Calculated properties

compound; system; theory; remark; result
fluorinated monoclinic HfO2(-111) surface (18.3 F/nm²); Sn atom (bonded to 4 N) of intact adsorbed Sn(NMe2)4, adsorbate coverage of 0.76 per nm²; r²SCAN+rVV10; "the surface is metastable, as it has a lower form; a bond of the surface opens"; "min. Sn-N bond distance 2.01 angstrom; longest Sn–N bond length 2.14 angstrom; height relative to the topmost heavy atom of the surface before adsorption 3.2 angstrom"
(0001) surface of α-quartz (SiO2) with 9.7 geminal silanol groups per nm²; "N atom (in C6H20AlN3; bonded to H, 2 C and Al; donating an H bond to O; N-C 1.48 Å, N-Al 1.99 Å) of reacted Al(NMe2)3 (turned into C6H20AlN3 (with H2 from the slab, on O)), adsorbate coverage of 0.70 per nm²"; HSE06 ΔSCF on r²SCAN+rVV10 geometries; "not checked against measurements; other products may be lower"; ΔEB(N 1s) relative to N bonded to 2 C and Al in Al(NMe2)3(g) 3.15 eV